Simulation summary

DFT-HSE06 run on CrOF (Pmmn) finished: calculated minimum direct energy gap = 4.09 eV
DFT-HSE06 run on PF5 (#194) finished: calculated minimum direct energy gap = 10.08 eV